Computed values

Calculations on H2 adsorbed on amorphous Al2O3 surface with an OH density of 7.2 nm⁻² and chemisorbed O-Mo(PhEt)(PhEt·H)* formed when Mo(PhEt)2 reacts at O-H* with H transferred to one ethylbenzene ligand (2.22 nm² cell) with transition-state theory on ωB97M-V//r2SCAN+rVV10 (remark: not checked against measurements; one patch of a glass that a learned potential made; the slab has a lower form) yield a common logarithm of k_des in s⁻¹ for the molecularly adsorbed species leaving intact at 150 °C of 12.7, a common logarithm of k_des in s⁻¹ for the molecularly adsorbed species leaving intact at 250 °C of 12.6, a common logarithm of k_des in s⁻¹ for the molecularly adsorbed species leaving intact at 350 °C of 12.6 and a common logarithm of k_des in s⁻¹ for the molecularly adsorbed species leaving intact at 450 °C of 12.5.

Calculations on an inhibitor layer of octylphosphonic acid (bound by OctPO3H2 → PC8H18O3* + ½ H2) on bare Ru(0001) (1.57 nm² cell) with rev-vdW-DF2//r2SCAN+rVV10 (remark: r2SCAN+rVV10 missed its lab check on layers' densities and losses) yield an incremental reaction energy per molecule from 0 to 0.6 molecules per nm² of -2.25 eV.

With optB88-vdW//r2SCAN+rVV10, we obtain for the reaction HfCp(OMe)3 → C8H13HfO3* + H* (by C-H scission; HfCp(OMe)3 = (cyclopentadienyl)trimethoxohafnium) at a full inhibitor layer of butanethiol (bound by BuSH → C4H9S* + ½ H2; 6.1 per nm²), less one molecule per cell, on bare W(110) (1.48 nm² cell) (remark: not checked against measurements; an unconfirmed saddle; the inhibitors move aside, over an unknown barrier; the reference layer relaxed to a lower form) a ΔE‡ relative to the separated reactants of 1.45 eV, an Ea from the adsorbed state of 2.41 eV and an inhibitor-induced shift in transition-state energy (inhibited minus uninhibited surface, each at its best site) of 3.89 eV.

Calculations on the reaction C5H13O2Si* + H* → C3H8 + C2H6O2Si* at a full inhibitor layer of trimethoxy(propyl)silane (bound by Si(nPr)(OMe)3 + H* → SiC5H13O2* + CH4O; 2.0 per nm²) on amorphous WO3 with an OH density of 4.1 nm⁻², as a model of native W oxide (1.46 nm² cell) with transition-state theory on HSE06-D3(BJ)//r2SCAN+rVV10 (remark: r2SCAN+rVV10 missed its lab check on layers' densities and losses; a higher saddle may lie on the way; a lower path may exist; one patch of a glass that a learned potential made; with estimated vibrations) yield a lg(k_forward/s⁻¹) at 250 °C of -8.6.

With rev-vdW-DF2//r2SCAN+rVV10, we obtain for the reaction Cl* + RuO4 → RuO4Cl* (bound by one of its O in the place of that Cl) on surface-chlorinated (-111)-oriented monoclinic HfO2 carrying 2.3 terminally bound and 6.9 bridge-bonded Cl per nm² (1.31 nm² cell) (remark: r2SCAN+rVV10 missed its lab check on barriers; includes the strain of a crowded layer) an Ea from the adsorbed state of 1.13 eV and a ΔE‡ relative to the separated reactants of 0.85 eV.

With transition-state theory on rev-vdW-DF2//r2SCAN+rVV10, we obtain for the reaction Mo(CO)6 → Mo(CO)5* + CO on theta-TaN(0001), NH-terminated, with NH filling all sites of the next N layer (0.89 nm² cell, gas at 10 Pa) (remark: this method missed its lab check on sticking probabilities; a structure isn't fully relaxed; its electronic state is in doubt) an activation energy for reaction out of the adsorbed state from the Arrhenius equation at 250 °C of 1.34 eV, a log k (base 10, k in s⁻¹) for the surface reaction from the adsorbed state at 250 °C of 1.0 and a log10 of the reactive sticking coefficient at 250 °C of -13.2.

With rev-vdW-DF2//r2SCAN+rVV10, we obtain for H2 adsorbed on TiN(111) with a full layer of O in the places of the next N, and H on one O in three, carrying the product of O-H* + MoOF4 → O-MoOF3* + HF (0.93 nm² cell) (remark: not checked against measurements) a molecular adsorption energy (negative if bound) of -0.11 eV.

With transition-state theory on optB88-vdW//r2SCAN+rVV10, we obtain for tetrakis(dimethylamido)hafnium adsorbed on a full inhibitor layer of isopropanol (bound by iPrOH → C3H7O* + ½ H2; 3.4 per nm²) on bare Cu(111) (1.48 nm² cell) (remark: not checked against measurements; with estimated vibrations) a common logarithm of k_des in s⁻¹ for the molecularly adsorbed species leaving intact at 150 °C of 10.5 and a common logarithm of k_des in s⁻¹ for the molecularly adsorbed species leaving intact at 250 °C of 12.2.

Calculations on H2 adsorbed on amorphous SiO2 (4.1 OH per nm²) that has undergone O-H* + WCl5 → O-WCl4* + HCl (1.45 nm² cell) with optB88-vdW//r2SCAN+rVV10 (remark: not checked against measurements; one patch of a glass that a learned potential made; the precursor's own reaction is doubtful; the slab has a lower form) yield a molecular adsorption energy (negative if bound) of -0.09 eV.

With transition-state theory on r2SCAN+rVV10, we obtain for the reaction MoH2(C5H5)* + H2 → MoH3* + CpH on Si(100)-(2×1), with one H on each dimer atom, carrying the product of Si-H* + MoCp2H2 → Si-MoH2(C5H5)* + CpH (1.18 nm² cell, gas at 10 Pa) (remark: not checked against measurements; a barrierless path may exist; a higher saddle may lie on the way; the precursor's own reaction is doubtful; the product can fall back, so it assumes a further step that takes 1 s; the saddle covers only part of the step) a log10(net TOF / s⁻¹) at 150 °C, without competing reactions of -15.3, a log10(net TOF / s⁻¹) at 250 °C, without competing reactions of -14.0, a log10(net TOF / s⁻¹) at 350 °C, without competing reactions of -13.5 and a log10(net TOF / s⁻¹) at 450 °C, without competing reactions of -13.1.

Calculations on tetrakis(dimethylamido)hafnium adsorbed on a full inhibitor layer of pinacolborane (bound by HBpin + H* → BC6H12O2* + H2; 1.7 per nm²), less one molecule per cell, on amorphous Si3N4, surface groups: 4.3 NH2/nm² + 4.3 NH/nm² (1.16 nm² cell) with r2SCAN+rVV10 (remark: crowded by its periodic images; one patch of a glass that a learned potential made; the slab has a lower form) yield a minimum N(molecule)–H(surface) distance of 1.98 angstrom, a minimum Hf(molecule)–N(surface) distance of 2.51 angstrom, a Hf height of the precursor above the pristine layer's top heavy atom of -2.2 angstrom and a net molecular charge in the adsorbed state (Bader partitioning) of -0.05 e.

With transition-state theory on r2SCAN+rVV10, we obtain for the reaction HfCl4 → HfCl3* + Cl* at a full inhibitor layer of aniline (bound by aniline → aniline*; 1.3 per nm²), less one molecule per cell, on clean (111) facet of Ir (1.59 nm² cell, gas at 10 Pa) (remark: not checked against measurements; the product can fall back, so it assumes a further step that takes 1 s; with estimated vibrations) a log10(net TOF / s⁻¹) at 150 °C, without competing reactions of -3.1, a log10(net TOF / s⁻¹) at 250 °C, without competing reactions of -2.4 and a log10(net TOF / s⁻¹) at 350 °C, without competing reactions of -1.8.

Calculations on the reaction Si3H8 → SiH2(SiH3)* + SiH3* on buckled-dimer p(2×2) phase of the clean (100) face of germanium (1.28 nm² cell) with rev-vdW-DF2//r2SCAN+rVV10 (remark: not checked against measurements) yield a reaction energy from the separated reactants to the adsorbed products of -1.73 eV.

Calculations on the reaction C4H7O* + H2 → butanal + H* at a full inhibitor layer of butanal (bound by butanal → C4H7O* + ½ H2; 6.1 per nm²) on clean (0001) facet of Co (1.47 nm² cell, gas at 10 Pa) with transition-state theory on rev-vdW-DF2//r2SCAN+rVV10 (remark: r2SCAN+rVV10 missed its lab check on layers' densities and losses; a higher saddle may lie on the way; an upper limit; the reference surface relaxed to a lower form; the surface rearranged as it relaxed) yield a log10(net TOF / s⁻¹) at 150 °C, without competing reactions of 1.1, a log10(net TOF / s⁻¹) at 250 °C, without competing reactions of 1.4, a log10(net TOF / s⁻¹) at 350 °C, without competing reactions of 1.5 and a log10(net TOF / s⁻¹) at 450 °C, without competing reactions of 1.6.

With transition-state theory on HSE06-D3(BJ)//r2SCAN+rVV10, we obtain for the reaction Si-H* + SiH3Cl → Si-SiH3* + HCl on Si0.5Ge0.5(100)-(2×1), with one H on each dimer atom (1.22 nm² cell, gas at 10 Pa) (remark: r2SCAN+rVV10 missed its lab check on sticking probabilities; one random arrangement of the alloy; with estimated vibrations) a log k (base 10, k in s⁻¹) for the surface reaction from the adsorbed state at 250 °C of -4.3.

Calculations on the reaction O-H* + MoF6 → O-MoF5* + HF on hydroxylated rutile SnO2(110), with 4.7 terminal OH and 4.7 bridging OH per nm² (1.29 nm² cell) with ωB97M-V//r2SCAN+rVV10 (remark: r2SCAN+rVV10 missed its lab check on barriers; a lower path may exist; a proton moves first, over the path's highest saddle; other bonds change too; sensitive to the slab's thickness) yield a transition-state energy (relative to the separated reactants, after a proton's move) of -0.96 eV.